DFT results

Calculations on Cu3Ti2TaO8 in #5 with DFT-r2SCAN yield a mean voltage with Li down to 0.05 V of 0.95 V, a capacity for Li down to 0.05 V of 720 mAh/g and a change of volume with Li down to 0.05 V of 56 %.